DFT results

Bi₂S₃ (R-3m), 2D slab, 2 layers thick / HSE03 / electron affinity χ: 5.24 eV
RuCuAl4 (I422) / PBEsol / lattice constant a: 5.951 Å / lattice constant c: 5.101 Å
IrO₂ (P4₂/mnm), (100) surface, 13.5-Å-thick slab / PBEsol / work function: 6.08 eV
SnTiSe₄ (Imma), (110) surface, 5.2-Å-thick slab / PBEsol / surface formation energy: 0.30 J/m^2
Zn₃Hg₂S₄Se (R3m), (11-20) surface, 5.9-Å-thick slab / PBEsol / ionization potential: 5.92 eV
Ga₃In₂AlAs₆ (P31m), (10-10) surface, 12.3-Å-thick slab / PBEsol / average nearest-neighbor distance: 2.475 Å / film thickness (nucleus to nucleus): 10.72 Å / shortest interatomic contact: 2.424 Å
C (Ia-3), gallium substitutional (GaC), substituted fraction x = 1/32 / r2SCAN (remark: doubtful) / substitutional energy: 6.34 eV
AlMoTi₂ (Fm-3m), (110) surface, 8.9-Å-thick slab / PBE (remark: doubtful: it includes the strain energy of another functional's geometry) / surface formation energy: 2.05 J/m^2
Al₅Ni₄Co (P4/mmm), (110) surface, 6.0-Å-thick slab / PBEsol / electronic DOS in a window of about ±0.2 eV centered on the Fermi energy: 0.534 states/eV per atom
Hf2ZrS5Se (Cm) / PBE / orientationally averaged effective hole mass (harmonic average): 0.638 m₀
Fe₂MoB₄ (Immm), (001) surface, 12.5-Å-thick slab / PBEsol / electronic DOS in a window of about ±0.2 eV centered on the Fermi energy: 0.514 states/eV per atom / degree of spin polarisation around E_F: -47.26 % / max. atomic spin moment m_s: 1.582 μB
β-MgAgSb / PBE / electronic DOS in a window of about ±0.4 eV centered on the Fermi energy: 0.313 states/eV per atom
Ge₇C (P-3m1) / WC / electronic DOS in a window of about ±0.4 eV centered on the Fermi energy: 0.120 states/eV per atom
MoTiS₄ (P-6m2), substitutional iron on the molybdenum site (FeMo), substituted fraction x = 1/4 / MACE-MPA-0 (machine-learned potential) (remark: doubtful: it includes the strain energy of another functional's geometry) / substitutional energy: 2.25 eV
Sc₂S₃ (Fddd), substitutional lead on the scandium site (PbSc) (site 2 of 2), substituted fraction x = 1/16 / PBEsol (remark: doubtful) / total spin moment per cell: 0.251 μB / max. atomic spin moment m_s: 0.037 μB
Li₂ClF (P4/mmm), (110) surface, 11.8-Å-thick slab / r2SCAN / ionization potential: 7.81 eV